Calculated properties

- Be2PbSnP4 (I-4): r²SCAN ΔHf -0.2 eV per atom
- Y2Ni21B6 (Fm-3m): r²SCAN ΔHf -0.3 eV per atom
- Th6MnTl2 (P-62m): revTPSS ΔHf -0.1 eV per atom
- Sc6CoTe2 (P-62m): r²SCAN ΔHf -0.7 eV per atom
- InS (Pnnm): r²SCAN ΔHf -0.7 eV per atom [lab value: formation enthalpy = -138.1 kJ/mol (298.15 K)]
- Pu5Ir3 (I4/mcm): r²SCAN ΔHf -0.6 eV per atom
- NaCuSe (P4/nmm): r2SCANh ΔHf -0.8 eV per atom
- L10 PdHg: LDA ΔHf -0.3 eV per atom [lab value: formation enthalpy = -11.3 kcal/mol]
- Zn3WN4 (Pmm2): HSE06 ΔHf -0.1 eV per atom
- Bi2MgSnO6 (P2_1/c): r2SCAN+rVV10 ΔHf -1.9 eV per atom
- NaHf4N5 (I4/m): r²SCAN ΔHf -1.8 eV per atom
- Sc4Co3Ru (P4/mmm): r²SCAN ΔHf -0.4 eV per atom
- ScGa3Al8P12 (P1): B3LYP ΔHf -0.9 eV per atom
- Ti4OsBi2 (I4/mcm): PBEsol ΔHf -0.3 eV per atom
- B6As (R-3m): r²SCAN ΔHf -0.2 eV per atom
- ScVGe (I4/mmm): r²SCAN ΔHf -0.7 eV per atom